- bare W(110), reaction CF3COOH → C2OF3* + O* + H* (in which further bonds part too), 1.13 nm² cell: r²SCAN+rVV10 transition-state Bader charge of the reacting H atom 0.16 e
- amorphous Si3N4 with 4.3 NH2 and 4.3 NH per nm², reaction N-H* + HfCl4 → N-HfCl3* + HCl at a full inhibitor layer of benzenethiol (bound by PhSH + NH2* → C6H5S* + NH3; 3.4 per nm²), 1.16 nm² cell: r²SCAN+rVV10 (remark: one patch of a glass that a learned potential made; the slab has a lower form) transition-state Bader charge of the reacting H atom 0.42 e, transition-state Bader charge of the reacting Hf atom 2.44 e, transition-state Bader charge of the reacting Cl atom -0.55 e
- a-HfO$_{2}$ with a surface OH coverage of 6.7 per nm², reaction OH* + Hhfac → hfac* + H2O (Hhfac = hexafluoroacetylacetone (enol)), in-plane cell area 1.19 nm²: r²SCAN+rVV10 (remark: one patch of a glass that a learned potential made) transition-state Bader charge of the reacting H atom 0.66 e
- a-TiO$_{2}$ with a surface OH coverage of 4.1 per nm², reaction OH* + AcOH → OAc* + H2O (AcOH = acetic acid), in-plane cell area 1.46 nm²: r²SCAN+rVV10 (remark: one patch of a glass that a learned potential made) transition-state Bader charge of the reacting H atom 0.65 e
- hydroxylated α-Al$_{2}$O$_{3}$(0001) with 15.3 bridging OH/nm², reaction O-H* + AlBr3 → O-AlBr2* + HBr (first ligand exchange), in-plane supercell area 1.37 nm²: r²SCAN+rVV10 transition-state Bader charge of the reacting H atom 0.33 e, transition-state Bader charge of the reacting Al atom 2.50 e, transition-state Bader charge of the reacting Br atom -0.40 e
- a-SiO$_{2}$ with a surface OH coverage of 4.1 per nm², reaction O-H* + AlMe2(OiPr) → O-AlMe2* + iPrOH (AlMe2(OiPr) = isopropoxodimethylaluminium) at a full inhibitor layer of bis(dimethylamino)dimethylsilane (bound by SiMe2(NMe2)2 + H* → SiC4H12N* + C2H7N; 2.1 per nm²), less one molecule per cell,, in-plane cell area 1.45 nm²: r²SCAN+rVV10 (remark: one patch of a glass that a learned potential made; the reference layer relaxed to a lower form; the slab has a lower form) transition-state Bader charge of the reacting H atom 0.64 e, transition-state Bader charge of the reacting Al atom 2.44 e
- TiN(111) with a full monolayer of O at the next-layer N lattice sites and 1/3 ML H bonded to O, reaction O-H* + SiMe3(NMe2) → O-SiMe3* + HNMe2 (SiMe3(NMe2) = (dimethylamino)trimethylsilane), in-plane cell area 0.93 nm²: r²SCAN+rVV10 transition-state Bader charge of the reacting H atom 0.45 e, transition-state Bader charge of the reacting Si atom 2.95 e, transition-state Bader charge of the reacting N atom -1.22 e
- a-Ta$_{2}$O$_{5}$ with a surface OH coverage of 4.7 per nm², reaction O-H* + Hf(NO3)4 → O-Hf(NO3)3* + HNO3, in-plane cell area 1.27 nm²: r²SCAN+rVV10 (remark: one patch of a glass that a learned potential made; the saddle may be that of another motion; the slab has a lower form) transition-state Bader charge of the reacting H atom 0.65 e, transition-state Bader charge of the reacting Hf atom 2.68 e
- bare Ru(0001) surface, reaction tBuCOOH → O2CtBu* + H* (by O-H scission; tBuCOOH = pivalic acid), in-plane cell area 1.01 nm²: r²SCAN+rVV10 transition-state Bader charge of the reacting H atom 0.24 e
- step-and-terrace 4H-SiC(000-1) surface, H-covered, with a step height of one bilayer, reaction SiCl2(g) + H* → SiHCl2* (insertion in a surface bond) at a surface Si atom at a step's edge, in-plane supercell area 2.62 nm²: r²SCAN+rVV10 transition-state Bader charge of the reacting H atom -0.69 e
- hydroxylated monoclinic ZrO2(-111), with 4.5 bridging OH per nm², reaction O-H* + Hf(NMe2)4 → O-Hf(NMe2)3* + HNMe2 (Hf(NMe2)4 = tetrakis(dimethylamido)hafnium) at a full inhibitor layer of aniline (bound by aniline + OH* → C6H6N* + H2O; 2.3 per nm²), less one molecule per cell,, 1.33 nm² cell: r²SCAN+rVV10 (remark: other bonds change too) transition-state Bader charge of the reacting H atom 0.55 e, transition-state Bader charge of the reacting Hf atom 2.58 e, transition-state Bader charge of the reacting N atom -1.25 e
- hydroxylated β-Ga2O3(010), with 5.8 terminal OH and 5.8 bridging OH per nm², reaction O-H* + ZnCl2 → O-ZnCl* + HCl (first ligand exchange), 1.37 nm² cell: r²SCAN+rVV10 (remark: the saddle covers only a later part of the step) transition-state Bader charge of the reacting H atom 0.48 e, transition-state Bader charge of the reacting Zn atom 1.30 e, transition-state Bader charge of the reacting Cl atom -0.54 e